Calculated properties

formula & system & theory & remark & result \\
\hline
H interstitial near the SiO$_2$/4H-SiC(1$\bar{1}$00) interface & 1.8 Å into the amorphous SiO2 from interface 1, bonded to 1 O at charge +1, bonded to 1 O at charge -1, Fermi level at the VBM of 4H-SiC, against H2 molecules & r²SCAN & one site in one model; the H stays a proton, with its electrons on the stack's own atoms; not checked against measurements & formation energy of the defect with charge q = 0 0.44 eV; formation energy of the defect with charge q = -1 1.68 eV \\
W_Hf in a-Hf$_{41}$Si$_{11}$N$_{48}$ & mean over sites & r²SCAN & not checked against measurements; a learned potential made the glass; the electronic state varies in some hops; sites were chosen for an easy hop of the host's atom & energy barrier for hopping into an adjacent Hf vacancy 1.58 eV; Q − Q$_{self}$ for the vacancy hop, with Hf as the self-diffusing atom (barrier difference less binding) 0.16 eV \\